Al1 N1, B at the Al position neighboring a vacancy on the Al sublattice, charge -2, spin 1/2, about C1 symmetry, nucleus: Al with 4 N at 1.87 to 1.95 Å, 1.95 Å from the atom with the most spin by DD-PBE0 on HSE06 geometries (remark: the isotropic part lacks core polarization) -> ²⁷Al Fermi contact coupling A_iso -25.6 MHz, axial hyperfine coupling constant b of ²⁷Al with A∥ = a + 2b 0.91 MHz